## NbPtB in Cmcm, P incorporated on the B sublattice (PB), 1 in 10
r²SCAN+D3(BJ) results
density of states within about 0.4 eV of the Fermi level: 0.384 states/eV per atom